Simulation summary

Within DFT-r2SCAN, PaPtSi [#156] is found to have a volume of 20 Å³ per atom.
NaO$_4$V$_2$ [#11] was studied in DFT-r2SCAN, where its theoretical least direct gap equals 0.17 eV.
Within DFT-r2SCAN, CdNa$_2$S$_4$Sb [#81] is found to have a theoretical least direct gap of 0.56 eV.
BaInPbH [P3m1] was studied in DFT-HSE06, where its volume equals 28 Å³ per atom.
As$_2$EuNi$_2$ [#139] was studied in DFT-PBE, where its density equals 8.13 g/cm³, its energy above competing phases equals 10 meV/atom, its cohesive energy equals 4.22 eV/atom and its states at Fermi level equals 0.68 per eV per atom.
NaO$_5$V$_4$ [#1] was studied in r2SCAN+U, where its density equals 4.92 g/cm³ and its energy above competing phases equals 41 meV/atom.
Within an optimally tuned hybrid (PBE-based), BeF$_4$O$_4$P$_2$ [#82] is found to have a theoretical excess of the least direct gap over the band gap, by the optimally tuned hybrid of 0.00 eV, a tuned share of exact exchange at short range of 41.6 % and a spread of the Wannier function that it's tuned on of 2.00 Å².
Li$_2$PdSe$_2$ [#71] was studied in DFT-r2SCAN, where its volume equals 19 Å³ per atom.